Computed values

* molecular O2 at an interstitial site in a-InGaZnO4 generated with a cooling rate of 270 K/ps, Fermi level at the CBM, referenced to gas-phase O2: DD-PBE0 (remark: a learned potential made the glass; not checked against measurements, and a related check on crystals missed; without dispersion) standard deviation of the defect formation energy over void-adjacent sites (q = 0) 0.38 eV, standard deviation of the defect formation energy over void-adjacent sites (q = -1) 0.26 eV, standard deviation of the defect formation energy over void-adjacent sites (q = -2) 0.37 eV